First-principles data

formula	symmetry	case	theory	result
Ni2MnO4	No. 65	temperature: 300	r2SCAN+U	Γ_4ph/Γ_total of heat-carrying phonons at room temperature (r2SCAN+U, BTE) 4.2 %; mean free path at which the normalized cumulative κ_ph reaches 0.5 at room temperature in r²SCAN+U BTE calculations 47.1 nm
LiTlFe4O8	No. 216	temperature: 300, grain: 50	r2SCAN+U	Γ_4ph/Γ_total of heat-carrying phonons at room temperature (r2SCAN+U, BTE) 4.0 %; mean free path at which the normalized cumulative κ_ph reaches 0.5 at room temperature in r²SCAN+U BTE calculations 59.3 nm; fraction of bulk lattice thermal conductivity retained at a grain size of 50 nm (300 K, r2SCAN+U) 53 %